First-principles data

We ran ωB97M-V//ωB97X-D3(BJ) on gaseous OCH2CF3 (name: 2,2,2-trifluoroethoxyl radical) and found that its O 2p character of the excess-electron orbital in the relaxed anion is 82 %, its H 1s character of the excess-electron orbital in the relaxed anion is 15 % and its excess-electron orbital RMS radius (optimised anion) is 1.3 angstrom.

We ran ωB97M-V//ωB97X-D3(BJ) on gaseous CuO2 (name: copper dioxide) and found that its O 2p character of the excess-electron orbital in the relaxed anion is 93 %, its excess-electron orbital weight outside the occupied free-atom shells (relaxed anion) is 4 % and its excess-electron orbital RMS radius (optimised anion) is 1.4 angstrom.

When gaseous SiO(OH) (name: hydroxooxosilicon) is calculated with ωB97M-V//ωB97X-D3(BJ), the O 2p character of the excess-electron orbital in the relaxed anion is 40 %, the Si 3s character of the excess-electron orbital in the relaxed anion is 30 %, the Si 3p character of the excess-electron orbital in the relaxed anion is 18 %, the excess-electron orbital weight outside the occupied free-atom shells (relaxed anion) is 7 % and the excess-electron orbital RMS radius (optimised anion) is 1.8 angstrom.

We ran ωB97M-V//ωB97X-D3(BJ) on gaseous IrO2F (name: fluorodioxoiridium) and found that its O 2p character of the excess-electron orbital in the relaxed anion is 52 %, its Ir 5d character of the excess-electron orbital in the relaxed anion is 46 % and its excess-electron orbital RMS radius (optimised anion) is 1.4 angstrom.

When gaseous TeO2Cl2 (name: dichlorodioxotellurium) is calculated with ωB97M-V//ωB97X-D3(BJ), the O 2p character of the excess-electron orbital in the relaxed anion is 48 %, the Cl 3p character of the excess-electron orbital in the relaxed anion is 29 %, the Te 5s character of the excess-electron orbital in the relaxed anion is 10 %, the Te 5p character of the excess-electron orbital in the relaxed anion is 9 % and the excess-electron orbital RMS radius (optimised anion) is 2.1 angstrom.

We ran ωB97M-V//ωB97X-D3(BJ) on gaseous PO(OH)2 (name: dihydroxooxophosphorus) and found that its O 2p character of the excess-electron orbital in the relaxed anion is 47 %, its P 3p character of the excess-electron orbital in the relaxed anion is 23 %, its P 3s character of the excess-electron orbital in the relaxed anion is 17 %, its H 1s character of the excess-electron orbital in the relaxed anion is 6 %, its excess-electron orbital weight outside the occupied free-atom shells (relaxed anion) is 5 % and its excess-electron orbital RMS radius (optimised anion) is 1.7 angstrom.

We ran ωB97M-V//ωB97X-D3(BJ) on gaseous SiO(OH)2 (name: dihydroxooxosilicon) and found that its O 2p character of the excess-electron orbital in the relaxed anion is 28 %, its Si 3s character of the excess-electron orbital in the relaxed anion is 27 %, its Si 3p character of the excess-electron orbital in the relaxed anion is 24 %, its excess-electron orbital weight outside the occupied free-atom shells (relaxed anion) is 14 % and its excess-electron orbital RMS radius (optimised anion) is 1.9 angstrom.

We ran ωB97M-V//ωB97X-D3(BJ) on gaseous PO2F (name: fluorodioxophosphorus) and found that its O 2p character of the excess-electron orbital in the relaxed anion is 38 %, its P 3s character of the excess-electron orbital in the relaxed anion is 24 %, its P 3p character of the excess-electron orbital in the relaxed anion is 21 %, its F 2p character of the excess-electron orbital in the relaxed anion is 6 %, its excess-electron orbital weight outside the occupied free-atom shells (relaxed anion) is 12 % and its excess-electron orbital RMS radius (optimised anion) is 1.6 angstrom.

When gaseous MnO(OH)2 (name: dihydroxooxomanganese) is calculated with ωB97M-V//ωB97X-D3(BJ), the O 2p character of the excess-electron orbital in the relaxed anion is 82 %, the Mn 3d character of the excess-electron orbital in the relaxed anion is 15 % and the excess-electron orbital RMS radius (optimised anion) is 1.3 angstrom.

We ran ωB97M-V//ωB97X-D3(BJ) on gaseous TeO2(OH) (name: hydroxodioxotellurium) and found that its O 2p character of the excess-electron orbital in the relaxed anion is 78 %, its Te 5p character of the excess-electron orbital in the relaxed anion is 8 %, its Te 5s character of the excess-electron orbital in the relaxed anion is 8 %, its excess-electron orbital weight outside the occupied free-atom shells (relaxed anion) is 5 % and its excess-electron orbital RMS radius (optimised anion) is 1.8 angstrom.

When gaseous GaO2 (name: gallium dioxide) is calculated with ωB97M-V//ωB97X-D3(BJ), the O 2p character of the excess-electron orbital in the relaxed anion is 95 % and the excess-electron orbital RMS radius (optimised anion) is 1.6 angstrom.

We ran ωB97M-V//ωB97X-D3(BJ) on gaseous TeO2Br (name: bromodioxotellurium) and found that its O 2p character of the excess-electron orbital in the relaxed anion is 63 %, its Br 4p character of the excess-electron orbital in the relaxed anion is 15 %, its Te 5s character of the excess-electron orbital in the relaxed anion is 9 %, its Te 5p character of the excess-electron orbital in the relaxed anion is 9 %, its excess-electron orbital weight outside the occupied free-atom shells (relaxed anion) is 4 % and its excess-electron orbital RMS radius (optimised anion) is 2.0 angstrom.

When gaseous AlOCl2 (name: dichlorooxoaluminium) is calculated with ωB97M-V//ωB97X-D3(BJ), the O 2p character of the excess-electron orbital in the relaxed anion is 89 %, the Al 3p character of the excess-electron orbital in the relaxed anion is 5 % and the excess-electron orbital RMS radius (optimised anion) is 1.2 angstrom.

We ran ωB97M-V//ωB97X-D3(BJ) on gaseous ClO3F (name: fluorotrioxochlorine) and found that its O 2p character of the excess-electron orbital in the relaxed anion is 61 %, its Cl 3p character of the excess-electron orbital in the relaxed anion is 15 %, its Cl 3s character of the excess-electron orbital in the relaxed anion is 11 %, its F 2p character of the excess-electron orbital in the relaxed anion is 8 %, its excess-electron orbital weight outside the occupied free-atom shells (relaxed anion) is 5 % and its excess-electron orbital RMS radius (optimised anion) is 1.6 angstrom.

We ran ωB97M-V//ωB97X-D3(BJ) on gaseous Ge(OMe)3 (name: trimethoxogermanium) and found that its O 2p character of the excess-electron orbital in the relaxed anion is 33 %, its Ge 4p character of the excess-electron orbital in the relaxed anion is 30 %, its Ge 4s character of the excess-electron orbital in the relaxed anion is 26 %, its C 2p character of the excess-electron orbital in the relaxed anion is 5 % and its excess-electron orbital RMS radius (optimised anion) is 1.9 angstrom.

When gaseous OCH3 (name: methoxy radical) is calculated with ωB97M-V//ωB97X-D3(BJ), the O 2p character of the excess-electron orbital in the relaxed anion is 81 %, the H 1s character of the excess-electron orbital in the relaxed anion is 16 % and the excess-electron orbital RMS radius (optimised anion) is 1.3 angstrom.

When gaseous CoOF2 (name: difluorooxocobalt) is calculated with ωB97M-V//ωB97X-D3(BJ), the O 2p character of the excess-electron orbital in the relaxed anion is 91 %, the Co 3d character of the excess-electron orbital in the relaxed anion is 6 % and the excess-electron orbital RMS radius (optimised anion) is 1.1 angstrom.